According to r2SCAN+rVV10, anatase TiO2(001) − 7.0 O/nm² + 7.0 S/nm² (exchange on the bare surface) (1.28 nm² cell) (remark: the starting surface has a lower form) has a back-bond scission count per cell of 0.